α-quartz SiO2(0001) surface, 16.3 Å thick
functional: HSE06@PBE
conduction band minimum below the vacuum level: 4.00 eV
lab value: SiO2 (amorphous): electron affinity = 0.9 eV (300 K, approximate)

In3AlAs4(010) surface (#8), 8.4 Å thick
functional: HSE06@PBE
conduction band minimum below the vacuum level: 3.65 eV